Computed values

1. PdSb2Ti6 [P-62m, #189]: rMS-RPBEl energy of formation -0.5 eV/atom
2. F3NSr3 [Pm-3m, #221]: PET-MAD-S 1.6 (machine-learned potential) energy of formation -3.0 eV/atom
3. ScIn2YN4 [C2/m]: r2SCAN meta-GGA (remark: doubtful) hole mass (harmonic mean over directions) 0.436 m_e
4. C2Ge5Ta2Zr [I4/mmm, #139]: DFT (PBEsol) (remark: doubtful: the cell and its end members may not have kept one structure) energy of mixing from Zr3TaC and Ge3TaC in the Pm-3m structure -121.3 meV/atom
5. GaPSSe3 [P1], +1.5% biaxial strain in the (001) plane, other dimensions held: r2SCAN meta-GGA lowest optical phonon at the zone centre (negative if imaginary) 58.35 cm⁻¹, mean electronic relative permittivity 5.886, long-wavelength refractive index (mean over directions) 2.426
6. Cd2HgSe4Zn [Pmm2, #25]: HSE06 hybrid DFT volume 28 Å³/atom
7. LiTaTi2 [P4/mmm, #123], same cell size and shape as Ti2TaZn: DFT (PBEsol) density of states within about 0.2 eV of the Fermi level 1.307 states/eV per atom, mean Fermi velocity 2.474 10⁵ m/s, Drude plasma energy (mean over directions) 4.264 eV, Drude plasma energy (in the basal plane) 4.530 eV, Drude plasma energy (along c) 3.674 eV, resistivity times mean free path, ρλ (mean over directions) 8.547 10⁻¹⁶ Ω m²
8. Br6PdSe2 [P-1, #2], at 4 gigapascals: rVV10 (remark: without LO-TO splitting) top optical phonon 263 cm-1
9. Ga4Pt2Sc [R-3m, #166]: HSE06 hybrid DFT density of states within about 0.2 eV of the Fermi level 0.165 states/eV per atom
10. Cs2PbBr4 [C2/m], -1% biaxial strain in the (010) plane: r2SCAN meta-GGA lowest optical phonon at the zone centre (negative if imaginary) 33.35 cm⁻¹, mean electronic relative permittivity 3.380, long-wavelength refractive index (mean over directions) 1.838
11. MnSe4Zn3 [P-42m, #111]: N12 largest spin moment on one atom 4.136 μB
12. Zr2TaSiC4 [P3m1], -1.5% biaxial strain in the (11-20) plane: DFT (PBEsol) lowest optical phonon at the zone centre (negative if imaginary) 46.50 cm⁻¹